[HSE06] (100) tetragonal BiCa2F surface (space group #129), 11.6 Å film: ionization potential = 3.30 eV
[PBEsol] (010) monoclinic Ga2O7Ti2 surface (space group #14), 14.7 Å film: ionization potential = 7.21 eV
[optB88-vdW] LaSbO4 (space group C2/c), (001) surface, 10.2 Å film: ionization potential = 5.72 eV
[r2SCAN+D3(BJ)-ATM] CaClO, neutral chlorine vacancy (V(Cl)) in a sheet, 24-atom cell (remark: doubtful): ionization potential = 6.89 eV
[PBEsol] As2O3, neutral oxygen vacancy (V(O)) (site 2 of 3) in a sheet, 20-atom cell: ionization potential = 5.26 eV
[PBEsol] (010) monoclinic ordered In0.25Al0.75P surface (space group #8), 9.8 Å film: ionization potential = 5.63 eV
[PBEsol] Na4HgP2 (space group R-3m), (11-20) surface, 9.9 Å film: ionization potential = 3.54 eV
[TASK] BeGeAs2 (space group I-42d), (110) surface, 11.4 Å film: ionization potential = 5.23 eV
[HSE06+D3(BJ)] monoclinic PtS3SeSn (space group #8), 2D sheet, 1 layer (remark: doubtful): ionization potential = 6.75 eV
[PBEsol] (100) orthorhombic Cu2SSe2Si surface (space group #36), 17.0 Å film: ionization potential = 4.92 eV
[HSE06] RbIF, (101) film, about 8 Å thick (on the ordered crystal's own axes), with Na for the outermost Rb: ionization potential = 5.95 eV
[HSE12s] (10-10) trigonal Cd6SSe5 surface (space group #157), 6.4 Å film: ionization potential = 6.49 eV